{"formula": "interstitial In in amorphous Al2O3", "case": "charge q = +3, EF − E_VBM = Eg/2, mean of the per-cell minimum-energy sites", "xc": "r2SCAN+rVV10 on r2SCAN geometries", "remark": "not checked against measurements; a learned potential made the glass", "solution energy (against bulk In) [eV]": 1.98, "solution energy (against a free In atom) [eV]": -0.66}
{"formula": "TaC", "sg": "Fm-3m", "case": "Pt at the C position, rich limits from the elemental reference phases or the onset of spontaneous vacancy formation, neglecting secondary compound phases", "xc": "optB86b-vdW on r2SCAN geometries", "remark": "not checked against measurements", "solution energy (Ta-rich, Pt from bulk Pt) [eV]": 3.48, "solution energy (C-rich, Pt from bulk Pt) [eV]": 4.08}
{"formula": "Rh", "sg": "Fm-3m", "case": "interstitial F atom, minimum-energy position, CN = 4 (F–Rh), via dissociation of HF into dissolved F and free H2", "xc": "r2SCAN meta-GGA", "remark": "not checked against measurements", "solution energy (without zero-point energy) [eV]": 5.18, "solution energy (with zero-point energy) [eV]": 5.15}
{"formula": "non-crystalline SiO2", "case": "one triplet O2 molecule, lowest-energy interstitial site of one cell, centre 2.94 Å from the nearest pristine host atom, shortest nonbonded contact O···O 2.97 Å", "xc": "PBE0-D3(BJ) on r2SCAN+rVV10 geometries", "remark": "not checked against measurements; a learned potential made the glass; the search can miss sites where the gas takes an electron or reacts", "solution energy (from the free gas, negative if bound) [eV]": -0.18}
{"formula": "interstitial In in amorphous Ta2O5", "case": "charge q = +1, EF − E_VBM = Eg/2, mean of the per-cell minimum-energy sites", "xc": "DD-PBE0 on r2SCAN geometries", "remark": "not checked against measurements; a learned potential made the glass", "solution energy (against a free In atom) [eV]": -2.71}
{"formula": "Ru dissolved interstitially in amorphous silicon nitride SiN:H with 20% H", "case": "charge q = -1, EF − E_VBM = Eg/2, mean of the per-cell minimum-energy sites", "xc": "HSE06 on r2SCAN geometries", "remark": "not checked against measurements; the glass is a bond-switching model; the glass settled further in some cells", "solution energy (against a free Ru atom) [eV]": -3.12}
{"formula": "extra Al atom in phosphosilicate glass with one P to eight Si", "case": "charge q = +3, EF − E_VBM = Eg/2, mean of the per-cell minimum-energy sites", "xc": "HSE06 on r2SCAN geometries", "remark": "not checked against measurements; the glass is a bond-switching model", "solution energy (against a free Al atom) [eV]": -1.57}
{"formula": "IrO2", "sg": "P42/mnm", "case": "interstitial F atom, most favorable position, F surrounded by 2 Ir and 6 O atoms, with respect to F in gaseous F2", "xc": "RPBE on rescaled r2SCAN geometries", "remark": "not checked against measurements", "solution energy (without zero-point energy) [eV]": 2.35, "solution energy (with zero-point energy from r2SCAN) [eV]": 2.40}
{"formula": "single In interstitial in borosilicate glass containing four B per 15 Si atoms", "case": "charge q = +3, EF − E_VBM = Eg/2, mean of the per-cell minimum-energy sites", "xc": "HSE06 on r2SCAN geometries", "remark": "not checked against measurements; the glass is a bond-switching model", "solution energy (against a free In atom) [eV]": 4.53}
{"formula": "an extra La atom in hydrogenated amorphous silicon, with 10% H", "case": "charge +1, Fermi level at mid-gap, mean over cells' lowest sites", "xc": "r2SCAN meta-GGA", "remark": "not checked against measurements; a learned potential made the glass; the glass settled further in some cells", "solution energy (against bulk La) [eV]": -2.05, "solution energy (against a free La atom) [eV]": -5.98}
{"formula": "Ti2AlC", "sg": "P63/mmc", "case": "interstitial H atom, most favorable position, H surrounded by 1 Al and 3 Ti atoms, with respect to H in gaseous H2", "xc": "r2SCAN meta-GGA", "remark": "not checked against measurements", "solution energy (without zero-point energy) [eV]": -0.31, "solution energy (with zero-point energy) [eV]": -0.20}
{"formula": "WSi2", "sg": "I4/mmm", "case": "Cu at the Si position, rich limits from the elemental reference phases or the onset of spontaneous vacancy formation, neglecting secondary compound phases", "xc": "PBEsol on r2SCAN geometries", "remark": "not checked against measurements; may not be converged with the cell's size", "solution energy (W-rich, Cu from bulk Cu) [eV]": 0.57, "solution energy (Si-rich, Cu from bulk Cu) [eV]": 1.24}
{"formula": "Ti2AlN", "sg": "P63/mmc", "case": "Co at the Ti position", "xc": "RPBE on r2SCAN geometries", "remark": "not checked against measurements", "solution energy (against bulk Co and bulk Ti) [eV]": 2.47}
{"formula": "interstitial Na in amorphous CaMgSi2O6", "case": "charge q = +1, EF − E_VBM = Eg/2, mean of the per-cell minimum-energy sites", "xc": "HSE06 on r2SCAN geometries", "remark": "not checked against measurements; a learned potential made the glass", "solution energy (against a free Na atom) [eV]": -2.98}
{"formula": "P-doped amorphous SiO2 (PSG) with eight Si atoms for every P atom (simulation cell Si32P4O74)", "case": "one He atom, lowest-energy interstitial site of one cell, centre 2.97 Å from the nearest pristine host atom, shortest contact with the host He···O 2.98 Å", "xc": "r2SCAN on r2SCAN+rVV10 geometries", "remark": "not checked against measurements; the glass is a bond-switching model", "solution energy (from the free gas, negative if bound) [eV]": 0.00}
{"formula": "interstitial Cu in amorphous CaMgSi2O6", "case": "charge q = -1, EF − E_VBM = Eg/2, mean of the per-cell minimum-energy sites", "xc": "PBEsol on r2SCAN geometries", "remark": "not checked against measurements; a learned potential made the glass", "solution energy (against bulk Cu) [eV]": 3.48, "solution energy (against a free Cu atom) [eV]": -0.59}
{"formula": "interstitial Cu in amorphous MgSiO3", "case": "charge state 0, averaged over the lowest-energy site in each cell", "xc": "DD-PBE0 on r2SCAN geometries", "remark": "not checked against measurements; a learned potential made the glass; the glass settled further in some cells", "solution energy (against a free Cu atom) [eV]": -0.43}
{"formula": "CoAl", "sg": "Pm-3m", "case": "one O atom captured by the Al monovacancy, O with 1 Co and 4 Al neighbors, one Co having left its site to become an antisite on the Al sublattice, including vacancy formation, O and Al chemical potentials from gaseous O2 and pure Al", "xc": "r2SCAN+rVV10 on rescaled r2SCAN geometries", "remark": "not checked against measurements; run without spin, though r2SCAN would give the crystal moments; run without spin, though it lies lower with spin", "solution energy (without zero-point energy) [eV]": 1.40, "solution energy (with zero-point energy from r2SCAN) [eV]": 1.43}
{"formula": "Al3Sc", "sg": "Pm-3m", "case": "Ru at the Al position", "xc": "PBEsol on r2SCAN geometries", "remark": "not checked against measurements", "solution energy (against bulk Ru and bulk Al) [eV]": -0.36}
{"formula": "TaSi2", "sg": "P6222", "case": "Cu at the Si position, rich limits from the elemental reference phases or the onset of spontaneous vacancy formation, neglecting secondary compound phases", "xc": "r2SCAN meta-GGA", "remark": "not checked against measurements", "solution energy (Ta-rich, Cu from bulk Cu) [eV]": 0.07, "solution energy (Si-rich, Cu from bulk Cu) [eV]": 0.76}
{"formula": "an extra Mg atom in amorphous AlN", "case": "charge +2, Fermi level at mid-gap, mean over cells' lowest sites", "xc": "HSE06 on r2SCAN geometries", "remark": "not checked against measurements; a learned potential made the glass; the glass settled further in some cells", "solution energy (against a free Mg atom) [eV]": -1.85}
{"formula": "interstitial Mo in amorphous In2O3", "case": "charge q = +6, EF − E_VBM = Eg/2, mean of the per-cell minimum-energy sites", "xc": "r2SCAN+rVV10 on r2SCAN geometries", "remark": "not checked against measurements; a learned potential made the glass", "solution energy (against bulk Mo) [eV]": -7.04, "solution energy (against a free Mo atom) [eV]": -13.02}
{"formula": "interstitial Sn in amorphous Al2O3", "case": "charge q = +4, EF − E_VBM = Eg/2, mean of the per-cell minimum-energy sites", "xc": "r2SCAN meta-GGA", "remark": "not checked against measurements; a learned potential made the glass", "solution energy (against bulk Sn) [eV]": 4.35, "solution energy (against a free Sn atom) [eV]": 1.22}
{"formula": "a-SiCN:H (39 at.% H, Si36N22C28H54)", "case": "one H2O molecule, lowest-energy interstitial site of one cell, centre 2.08 Å from the nearest pristine host atom, shortest nonbonded contact H···H 1.69 Å", "xc": "r2SCAN on r2SCAN+rVV10 geometries", "remark": "not checked against measurements; the glass is a bond-switching model; for the intact gas, which may also react with the glass", "solution energy (from the free gas, negative if bound) [eV]": -0.32}
{"formula": "an extra Ge atom in amorphous Si3N4", "case": "charge +2, Fermi level at mid-gap, mean over cells' lowest sites", "xc": "HSE06 on r2SCAN geometries", "remark": "not checked against measurements; a learned potential made the glass; the guest binds to a flaw of the glass in some cells", "solution energy (against a free Ge atom) [eV]": -1.07}
{"formula": "interstitial Cu in amorphous Ta3N5", "case": "charge q = +1, EF − E_VBM = Eg/2, mean of the per-cell minimum-energy sites", "xc": "r2SCAN meta-GGA", "remark": "not checked against measurements; a learned potential made the glass", "solution energy (against bulk Cu) [eV]": -0.49, "solution energy (against a free Cu atom) [eV]": -4.39}
{"formula": "interstitial Sr in amorphous Al2O3", "case": "charge q = +2, EF − E_VBM = Eg/2, mean of the per-cell minimum-energy sites", "xc": "r2SCAN+rVV10 on r2SCAN geometries", "remark": "not checked against measurements; a learned potential made the glass", "solution energy (against bulk Sr) [eV]": -3.12, "solution energy (against a free Sr atom) [eV]": -5.09}
{"formula": "BPSG with an atomic ratio B:P:Si = 3:2:14 (modeled as Si28B6P4O75)", "case": "one N2 molecule, lowest-energy interstitial site of one cell, centre 2.88 Å from the nearest pristine host atom, shortest contact with the host N···O 2.84 Å", "xc": "rev-vdW-DF2 on r2SCAN+rVV10 geometries", "remark": "not checked against measurements; the glass is a bond-switching model", "solution energy (from the free gas, negative if bound) [eV]": -0.20}
{"formula": "an extra In atom in amorphous SiOCN with 11% H", "case": "charge +2, Fermi level at mid-gap, mean over cells' lowest sites", "xc": "PBEsol on r2SCAN geometries", "remark": "not checked against measurements; the glass is a bond-switching model; charge or spin leaves the guest in some cells", "solution energy (against bulk In) [eV]": 3.79, "solution energy (against a free In atom) [eV]": 1.07}
{"formula": "CuAl2", "sg": "I4/mcm", "case": "Zn at the Al position, rich limits from the elemental reference phases or the onset of spontaneous vacancy formation, neglecting secondary compound phases", "xc": "optB86b-vdW on r2SCAN geometries", "remark": "not checked against measurements", "solution energy (Cu-rich, Zn from bulk Zn) [eV]": 0.11, "solution energy (Al-rich, Zn from bulk Zn) [eV]": 0.35}
{"formula": "carbon-doped oxide (SiCOH) with one CH3 for every three Si (amorphous Si30C10O55H30 model)", "case": "one HF molecule, lowest-energy interstitial site of one cell, centre 2.62 Å from the nearest pristine host atom, shortest contact with the host H···O 1.67 Å", "xc": "PBE0-D3(BJ) on r2SCAN+rVV10 geometries", "remark": "not checked against measurements; the glass is a bond-switching model", "solution energy (from the free gas, negative if bound) [eV]": -0.48}
{"formula": "a-SiCN:H (21 at.% H, Si46N32C26H28)", "case": "one H2O molecule, lowest-energy interstitial site of one cell, centre 1.9 Å from the nearest pristine host atom, shortest nonbonded contact H···H 1.59 Å", "xc": "r2SCAN+rVV10", "remark": "not checked against measurements; the glass is a bond-switching model; for the intact gas, which may also react with the glass", "solution energy (from the free gas, negative if bound) [eV]": -0.56, "zero-point correction to the solution energy [eV]": 0.08}